r2SCAN predicts that orthorhombic TaRu₂P (Pnma) has a reflectance at 450 nm of 59 %, a reflectance at 550 nm of 57 %, a reflectance at 633 nm of 56 % and a reflectance at 650 nm of 56 %.